compound & symmetry & system & method & result \\
\hline
CaNbO3 & No. 62 & (001) surface & r2SCAN & work function φ 2.81 eV \\
Al17O21N3 & No. 1 & - & diffusion Monte Carlo on cohesion (with LDA's fixed nodes) & E_coh (DMC) 6.28 eV atom⁻¹ \\
AgMg2GaS4 & No. 121 & - & r2SCAN & ΔH_f -1.14 eV atom⁻¹ \\
ZnBe2Te3 & No. 9 & - & G0W0 from r2SCAN (with r2SCAN's spin-orbit coupling added) & calculated direct QP gap (G₀W₀+SOC) 3.40 eV; calculated G₀W₀+SOC gap difference E_g(direct) − E_g(fundamental) 0.49 eV \\